Calculated properties

Within r2SCAN+rVV10, C13H16S5 (space group P21) is found to have a density of states effective mass for electrons of 6.6 m_e, a NC (300 K) of 4.3e+20 cm^-3, an energy separation to the next conduction band of 0.27 eV, an effective hole mass of 8.6 m_e, a hole DOS mass mdh of 7.9 m_e and a hole effective density of states (Nv) at room temperature of 5.5e+20 cm^-3.

Within r2SCAN+U, NaUVO5 (space group C2/c) is found to have a hole effective density of states (Nv) at room temperature of 8.8e+20 cm^-3, a VB1–VB2 splitting in the spin channel of the VBM of 0.00 eV and a magnitude of the VBM offset between spin channels of 2.50 eV.

Within r2SCAN+U, marinite Li2Fe(SO4)2 is found to have a bulk elastic modulus of 49 GPa.

monoclinic CsScP2Se3S4 (space group No. 5) was studied in r2SCAN+rVV10, where its ΔEf equals -0.92 eV per atom.

hexagonal Na5Cd3F12 (space group No. 189) was studied in DFT-r2SCAN, where its average volume per atom equals 13.5 Å³/atom.

Within r2SCAN+rVV10, monoclinic KInP (space group No. 12) is found to have a conduction-band effective mass of 0.39 m_e.

Within DFT-r2SCAN, orthorhombic YFe6Ga6 (space group No. 71) is found to have a logarithmic derivative of the magnetic moment with respect to volume of 1.19 and a hydrostatic bulk modulus of 121 GPa.

Within DFT-r2SCAN, tetragonal YbIrIn5 (space group No. 123) is found to have an absorption cross section per unit volume of a small sphere in water from 400 to 700 nm of 15 μm²/μm³ and an absorption cross section per unit volume of a small sphere in water from 700 to 1350 nm of 4.6 μm²/μm³.

Within DFT-r2SCAN, orthorhombic Mg5TiO4(BO3)2 (space group No. 26) is found to have an energy separation ΔE to the next valence band of 0.00 eV.

Within DFT-r2SCAN, monoclinic Ag2Au2Zn3 (space group No. 12) is found to have a number of 4d electrons per silver atom in filled states of 9.9, a band center ε_4d − EF of occupied Ag states of -5.06 eV, a number of 5d electrons per gold atom in filled states of 9.8, a band center ε_5d − EF of occupied Au states of -5.02 eV, a number of 3d electrons per zinc atom in filled states of 10 and a band center ε_3d − EF of occupied Zn states of -7.85 eV.

tetragonal La2Au4SnGe3 (space group No. 115) was studied in DFT-r2SCAN, where its mean Bader atomic volume of lanthanum equals 22.8 Å^3, its mean Bader atomic volume of gold equals 24.1 Å^3, its mean Bader atomic volume of tin equals 21.7 Å^3 and its mean Bader atomic volume of germanium equals 18.4 Å^3.

monoclinic Sc6InP2S3 (space group No. 12) was studied in DFT-r2SCAN, where its plasma energy equals 3.15 eV, its RMS Fermi velocity equals 4.68 ×10⁵ m/s, its ρλ equals 24.1 ×10⁻¹⁶ Ω m², its ħω_p,min equals 2.86 eV, its maximum plasma frequency equals 3.32 eV and its resistivity × MFP along the best axis equals 21.7 ×10⁻¹⁶ Ω m².

Within DFT-r2SCAN, tetragonal MoRu2Zn (space group No. 123) is found to have a ρλ product along the least favorable axis of 32.7 ×10⁻¹⁶ Ω m².

Within r2SCAN+U+rVV10, monoclinic Mn2I3Cl (space group No. 12) is found to have a hole DOS mass mdh of 3.8 m_e, a hole effective density of states (Nv) at room temperature of 1.9e+20 cm^-3 and a VB1–VB2 splitting in the spin channel of the VBM of 0.20 eV.

tetragonal Ba5Tm8Zn4O21 (space group No. 87) was studied in DFT-r2SCAN, where its conduction-band effective mass equals 2.30 m_e.

hexagonal Ba4Rh2AgZn (space group No. 187) was studied in r2SCAN+rVV10, where its Ba 5d partial density of states at the Fermi level per eV per Ba atom equals 0.63, its Rh 4d partial density of states at the Fermi level per eV per Rh atom equals 0.51, its Ag 4d partial density of states at the Fermi level per eV per Ag atom equals 0.062 and its Zn 3d partial density of states at the Fermi level per eV per Zn atom equals 0.013.

Within DFT-r2SCAN, monoclinic KCrP2S7 (space group No. 5) is found to have a Bader partial charge averaged over K sites of 0.88 e, a Bader partial charge averaged over Cr sites of 1.42 e, a Bader partial charge averaged over P sites of 1.61 e and a Bader partial charge averaged over S sites of -0.79 e.

monoclinic NaNpI4 (space group No. 12) was studied in r2SCAN+rVV10, where its electron effective mass along [010] equals 4.8 m_e and its me* (10° from [10−1]) equals 31 m_e.

Within DFT-r2SCAN, Y3Si6N11 (space group P4bm) is found to have an ab-plane hole mass of 2.9 m_e and an effective hole mass along the crystallographic c axis of 0.88 m_e.

Within DFT-r2SCAN, orthorhombic Y2Au3Al5 (space group No. 72) is found to have an electric field gradient (EFG) Vzz at yttrium nuclei of 4.97 ×10²¹ V/m² and an EFG asymmetry (Y) of 0.40.

Within DFT-r2SCAN, Ca2YNi4Ga2 (space group C2/m) is found to have a second-order elastic constant C46 of 11.5 GPa.

Within r2SCAN+U, trigonal Ni2MnF6 (space group No. 162) is found to have a second-order elastic constant C11 of 165 GPa, a second-order elastic constant C12 of 87.4 GPa, a second-order elastic constant C13 of 82.9 GPa, a second-order elastic constant C33 of 112 GPa, a second-order elastic constant C44 of 51.4 GPa and a second-order elastic constant C15 of -3.3 GPa.

MnP-type iridium monosilicide (space group No. 62) was studied in DFT-r2SCAN, where its second-order elastic constant C44 equals 132 GPa, its second-order elastic constant C55 equals 105 GPa and its second-order elastic constant C66 equals 100 GPa.

monoclinic Tl5USe5 (space group No. 12) was studied in r2SCAN+rVV10, where its conduction-band effective mass equals 3.20 m_e.

Cu2MgO3 (space group Pmmn) was studied in DFT-r2SCAN, where its effective electron mass in the a direction equals 2.3 m_e, its electron effective mass along [010] equals 5.0 m_e and its electron effective mass along [001] equals 12 m_e.

SrSi(BO3)2 (space group R-3) was studied in DFT-r2SCAN, where its minimum B–O interatomic distance equals 1.37 Å, its minimum Si–O interatomic distance equals 1.79 Å and its minimum Sr–O interatomic distance equals 2.54 Å.

Within r2SCAN+rVV10, monoclinic C22H14Cl2O (space group No. 7) is found to have a conduction-band effective mass of 4.50 m_e.

Within r2SCAN+rVV10, monoclinic NaCeCuCl6 (space group No. 15) is found to have a size of the Cu NMR quadrupolar coupling CQ of 63.3 MHz and a maximum copper nuclear quadrupole resonance (NQR) frequency of 31.7 MHz.

Within DFT-r2SCAN, Pd5AuP2 (space group Immm) is found to have a hyperbolic window width of 0.00 eV and a mean imaginary part of the interband dielectric function from 800 to 2500 nm of 41.

orthorhombic Cs2AuVS4 (space group No. 70) was studied in r2SCAN+rVV10, where its size of the V NMR quadrupolar coupling CQ equals 0.817 MHz, its maximum vanadium nuclear quadrupole resonance (NQR) frequency equals 0.170 MHz, its electric field gradient (EFG) Vzz at sulfur nuclei equals 7.29 ×10²¹ V/m², its EFG asymmetry (S) equals 0.70, its size of the S NMR quadrupolar coupling CQ equals 12.2 MHz and its maximum sulfur nuclear quadrupole resonance (NQR) frequency equals 6.60 MHz.

Within r2SCAN+U, AgMn(PO4)2 (space group C2/m) is found to have a mean Bader atomic volume of silver of 15.7 Å^3, a mean Bader atomic volume of manganese of 6.5 Å^3, a mean Bader atomic volume of phosphorus of 2.9 Å^3 and a mean Bader atomic volume of oxygen of 13.8 Å^3.

Within DFT-r2SCAN, MoNi4 (space group I4/m) is found to have a Mo 4d partial density of states at the Fermi level per eV per Mo atom of 0.94 and a Ni 3d partial density of states at the Fermi level per eV per Ni atom of 0.93.